With r2SCAN with HSE06's shift, we obtain for a-(SnO2)0.587(GeO2)0.326(Ga2O3)0.087 (remark: a learned potential made the glass) a refractive index at 633 nm of 1.972. Calculations on amorphous Si71H20O9 at 2.176 g/cm³ with r2SCAN with HSE06's shift (remark: a learned potential made the glass; this method failed a lab check: refractive index) yield a refractive index at 633 nm of 3.601. With r2SCAN with HSE06's shift, we obtain for glassy Si–Ti–O (30.3 at.% Si, 3 at.% Ti and 66.7 at.% O) (remark: a learned potential made the glass) a refractive index at 633 nm of 1.529. Calculations on a-(ZnO)0.654(Ga2O3)0.151(Al2O3)0.107(ZrO2)0.088 with r2SCAN with HSE06's shift (remark: a learned potential made the glass) yield a refractive index at 633 nm of 1.899. Calculations on a-Si59C41 (at.%, mass density 2.348 g cm⁻³) with r2SCAN with HSE06's shift (remark: a learned potential made the glass; this method failed a lab check: refractive index) yield a refractive index at 633 nm of 3.162. Calculations on a-Si44N23H33 (at.%, mass density 2.417 g cm⁻³) with r2SCAN with HSE06's shift (remark: a learned potential made the glass; this method failed a lab check: refractive index) yield a refractive index at 633 nm of 2.767. With r2SCAN with HSE06's shift, we obtain for a-Si57H43 (at.%, mass density 1.706 g cm⁻³) (remark: a learned potential made the glass; this method failed a lab check: refractive index) a refractive index at 633 nm of 2.919. With r2SCAN with HSE06's shift, we obtain for a-(In2O3)0.53(Ga2O3)0.47 (remark: a learned potential made the glass) a refractive index at 633 nm of 2.014.